Calculated properties

a bilayer of MoSiGeN4 (N-Si-N-Mo-N-Ge-N from the bottom) on WSi2N4 midway between AbBcBbA BaAcAaB and AbBcBbA CbBaBbC stacking (stacking sequence read from the bottom up, capital letters denote anions, lattice-matched by strain) was studied in rev-vdW-DF2 in Quantum ESPRESSO on VASP's geometries (remark: not checked against measurements), where its energy relative to AbBcBbA BaAcAaB stacking equals 36.15 meV per unit cell.

The etch step (*Ge)(*Si)GeF2 + HF(g) → (*Si)GeF3 + *GeH (HF breaking the Ge-Ge back bond; once the site has reacted with 1 HF) on (2×1)-reconstructed Si₀.₅Ge₀.₅(100) surface with each dimer atom terminated by one hydrogen atom (Ge centre, initial d(Ge–F) = 1.75, 1.77 Å, d(Ge–Si) = 2.39 Å, d(Ge–Ge) = 2.43 Å, breaking the bond initially 2.43 Å long, 1.22 nm² cell) was studied in HSE06-D3(BJ)//r2SCAN+rVV10 (remark: r2SCAN+rVV10 missed its lab check on barriers; one random arrangement of the alloy), where its activation barrier (from the adsorbed state) equals 2.12 eV, its transition-state energy (relative to the separated reactants) equals 1.72 eV and its reverse barrier equals 1.59 eV.

The B(Ga)–As(Ga) pair in ZB GaAs (charge 0, atom: B with 4 As at 2.10 to 2.18 Å, part of the defect) was studied in HSE06 ΔSCF on r2SCAN geometries (remark: such values missed their lab check, which had only other elements; one k-point can split like atoms by about 0.3 eV), where its core-level B 1s binding-energy shift (relative to B on Ga's site at charge 0) equals -0.28 eV.

the cyclo[C(CH₂)CCCHCH(O)] surface species on iridium (100) was studied in rev-vdW-DF2, where its shortest bond from adsorbate C to surface Ir equals 2.01 Å, its shortest bond from adsorbate O to surface Ir equals 2.05 Å, its longest C-C bond length within the adsorbate equals 1.58 Å and its C-O bond length within the adsorbate equals 1.43 Å.

A surface Zn atom (bonded to 2 F and 2 O, and to Cl of the adsorbate; 1.3 Å below the adsorbate-free surface's top heavy atom) beside reacted TiCl4 (split into Cl3Ti (on F, O and Zn) and Cl (on Zn)) on fluorinated wurtzite ZnO(10-10), with 11.9 F per nm² (coverage 0.75 per nm²) was studied in r2SCAN ΔSCF on r2SCAN+rVV10 geometries (remark: its lab check passed, but had no case like this; the surface is metastable, as it has a lower form; its calibration, in a metal, may not carry over; other products may be lower), where its core-level Zn 2p3/2 binding energy (from the vacuum level of the adsorbate-free surface, calibrated to one measured line) equals 1028.57 eV.

An O atom (in C2H3O2; bonded to C, and to Y of the surface) of reacted acetic acid (split into C2H3O2 (on Y) and H (on O)) on fluorinated bixbyite Y₂O₃(111) slab with 3.1 bridge-site F atoms per nm² of surface (adsorbed at a surface density of 0.52 × 10¹⁴ per cm²) was studied in r2SCAN+rVV10 (remark: other products may be lower), where its bond length O-C equals 1.25 Å, its bond length O-Y (to the surface) equals 2.35 Å and its height above the adsorbate-free surface's top heavy atom equals 0.9 Å.

Within ωB97X-D3(BJ), gaseous Ta(N(CH3)2)4(HCOO) is found to have a dipole moment of 1.39 D.

Within r2SCAN+rVV10//rev-vdW-DF2, the decomposition of surface-bound HCOOH to surface-bound COOH and H on Mo(321) with 3.0 coadsorbed (CH₃)₃CN per nm² (lateral cell area: 1.67 nm²) (remark: the same calculation in rev-vdW-DF2 missed its lab check on clean surfaces' barriers; the layer has a lower arrangement that the search missed; counts from the reactant's rearranged layer; the search may have missed a lower arrangement of the layer; the clean surface's cell may differ in width) is found to have an energy of the transition state less that on the clean surface, both relative to the gas of 0.17 eV.